First-principles data

Formula; Space group; Method; Lowest zone-centre optic mode frequency (negative when imaginary) [cm⁻¹]
Ta2W5; R-3m; GGA-PBEsol; 135.7
V2PtS6; C2/m; rVV10; 76.07